Computed values

Formula  Symmetry  System  Theory  Remark  Result
c-indium oxide  -  Ag_{In} center, on the In site with 6 O neighbours at a mean 2.18 Å, net spin 1 μB at charge +1 and 0 μB at charge 0, in a metastable form at charge 0  HISS  the host also self-traps holes; such values missed their lab check  photon energy of vertical emission on hole capture at charge 0, if radiative 0.34 eV; vertical excitation energy from the VBM to the defect level, initial charge state +1 2.28 eV
Lu2Au2In  P4/mbm  -  RPBE + Boltzmann transport  the same calculation in r2SCAN missed its lab check; the phonons aren't converged; the lattice has imaginary phonons at 295 K in one or more functionals  electron-phonon resistivity at 673 K along [100] 120 μΩ·cm; ρph along the c axis at 673 K 54.8 μΩ·cm; direction-averaged phonon-limited resistivity at 673 K 85.8 μΩ·cm
bare α-quartz SiO2(0001), closed by siloxane bridges  -  gain peak (mostly the antisymmetric deformation of CH3 bonded to Si) in the infrared difference spectrum (after less before, reacting groups only, field normal to the surface, 20 cm-1 line width) of the step SiMe3(NMe2) → SiMe3* + NMe2*, 1.4 nm² cell  r²SCAN+rVV10  not checked against measurements; the product may have lower forms  ΔIIR gained per cell (equal-height single line) 7.3 km/mol
thermal Ru ALD on the Ru(10-11) surface with Ru(EtCp)(DMPD) precursor followed by H2O co-reactant  -  doses: 10 Pa for 2 s then 100 Pa for 10 s, with 5 s purges, dmpd: 2,4-dimethylpentadienyl  a mean-field microkinetic model on rev-vdW-DF2 (worse than guessing on published processes)  this model missed its lab check; the model has no sink for the precursor's carbon, so any that stays limits growth; rests on which adsorbates are assumed to crowd each other; the precursor may go on decomposing, so the real window may end far lower; the film may be impure  onset temperature of the ALD window in a scan from 50 to 400 °C 250 °C